Simulation summary

According to rev-vdW-DF2, W4Se5O3 (space group Cm) has a calculated direct gap Eg,dir of 0.979 eV.

At the optB88-vdW level, C5BCl2MnO5 (space group Fdd2, no. 43) shows a calculated direct gap Eg,dir of 3.554 eV.

According to hybrid DFT (HSE06), tetragonal scheelite BiVO4 (space group I41/a) (-0.8% biaxial strain in the (001) plane) has a calculated direct gap Eg,dir of 3.482 eV, a harmonic average of the effective mass of holes over crystal directions of 1.132 m₀, an elastic strain energy of 1.202 meV per atom and a direction-averaged in-plane stress σip (positive for tension) of -1.925 GPa.

At the r2SCAN+D3(BJ) level, PtSSe (space group P3m1) (-1% uniaxial strain along [11-20]) shows a calculated direct gap Eg,dir of 0.723 eV.

According to DFT (r2SCAN), Pb3Cd2S3Te2 (space group R3m) (-1.5% uniaxial strain along [1-100]) has a calculated direct gap Eg,dir of 1.208 eV.

At the PBE0 level, WMo2S2Se4 (space group Cm) (-3.6% biaxial strain in the (001) plane) shows a calculated direct gap Eg,dir of 2.608 eV.

At the HSE06+D3 level, CBrN (space group P4/nmm, no. 129) (P = 1 GPa) shows a calculated direct gap Eg,dir of 6.797 eV.

At the DFT-PBEsol level, zinc-blende SiGe (space group F-43m) (-1.2% uniaxial strain along [001]) shows a calculated direct gap Eg,dir of 1.599 eV.